DFT results

rhombohedral Hf2 Mo2 N7 Ti3 (R3m, No. 160) was studied in PET-OMat-S (machine-learned potential), where its lowest optical phonon at the zone centre (negative if imaginary) equals 68.32 cm⁻¹.

rhombohedral Li1 N3 (R-3m, No. 166) (applied [0001]–[1-100] shear of +1.12%) was studied in DFT (PBEsol), where its lowest optical phonon at the zone centre (negative if imaginary) equals 110.6 cm⁻¹, its mean electronic relative permittivity equals 2.831 and its long-wavelength refractive index (mean over directions) equals 1.683.

monoclinic Cd1 Cu2 S3 Si1 Te1 (Cm, No. 8) was studied in PET-MAD-S 1.6 (machine-learned potential), where its lowest optical phonon at the zone centre (negative if imaginary) equals 51.19 cm⁻¹.

rhombohedral Cl6 Ga1 Sb1 (R-3, No. 148) was studied in SevenNet-0 (machine-learned potential), where its lowest optical phonon at the zone centre (negative if imaginary) equals -70.70 cm⁻¹.